Task: estimate the GGA-PBEsol result for the MoSi2-type AlAu2 (001) surface (film 4.4 angstroms in thickness).
Answer: γ_surf 1.29 J/m2

Q: What does GGA-PBEsol give for a 2D sheet of Cr3AlO4Cl4?
A: The largest local spin magnetic moment μ_spin is 2.703 μB.

Q: What does MACE-MPA-0 (machine-learned potential) give for a substitutional bismuth impurity at the selenium site (Bi_Se) in WSSe (P-6m2, hexagonal) (1 of 8 replaced) (remark: doubtful: it includes the strain energy of another functional's geometry)?
A: The ΔE_sub is 1.69 eV.

Q: What does GGA-PBE give for CoPt2NiSi4 (Pm, monoclinic)?
A: The atomic volume is 13.7 Å^3/atom.

Q: What does LDA give for a 2D sheet of CuSnO2 (P4mm, tetragonal) (N = 3 layers) (remark: doubtful)?
A: The energy of cleavage is 0.52 J/m2.

Q: What does PET-OMat-S (machine-learned potential) give for a substitutional platinum impurity at the cobalt site (Pt_Co) in NbCo2 (Fd-3m, cubic) (1 of 16 replaced)?
A: The ΔE_sub is -0.45 eV.

Task: estimate the PET-OMat-S (machine-learned potential) result for V3MoO8 (Immm, orthorhombic) (remark: doubtful: it relaxed to a cell whose proportions differ from the given one's by over 8%).
Answer: K_0 216 GPa

When SiO2 (amorphous) is measured, the mean surface energy is 0.259 J/m² (296 K, surface in air, HF solution calorimetry).
Task: estimate the GGA-PBE result for a (110)-oriented surface of orthorhombic tridymite (SiO2) (C222_1, orthorhombic) (film 13.2 angstroms in thickness).
Answer: γ_surf 1.75 J/m2